Calculated properties

H-passivated Si(111) slab, one H per top Si atom, with 6.9 H per square nanometre adsorbed on it, surface area of 1.15 nm² per cell by r2SCAN+rVV10 (remark: a rebuilt layer, which a real surface needn't reach) -> avg. Bader partial charge, added H on 1 Si -0.68 e, mean H-Si bond length for added hydrogen bonded to 1 Si 1.485 Å
Cl adsorbed on clean Ni(111), coverage 9.6 nm⁻², surface area of 0.62 nm² per cell by r2SCAN+rVV10 -> mean QTAIM charge of added chlorine bonded to 3 neighbouring Ni in an fcc hollow -0.47 e, average d(Cl–Ni) (added Cl at fcc site, bound to 3 Ni) 2.300 Å
N adsorbed on clean Cu(111), coverage 9.1 nm⁻², surface area of 0.66 nm² per cell by r2SCAN+rVV10 (remark: a rebuilt layer, which a real surface needn't reach) -> mean atoms-in-molecules (AIM) charge on added N attached to 5 Cu and sitting more than 0.6 Å below the highest of them -1.27 e, average bond distance r(N–Cu) for added N located more than 0.6 Å below the topmost of its 5 bonded Cu 1.906 Å
fluorinated bixbyite In2O3(111), with 3.4 bridging F per nm², after adsorbing 2.3 HF per nm², 1.78 nm² cell by r2SCAN+rVV10 (remark: a rebuilt layer, which a real surface needn't reach) -> avg. Bader partial charge, added H on 1 O 0.63 e, mean H-O bond length for added hydrogen bonded to 1 O 0.976 Å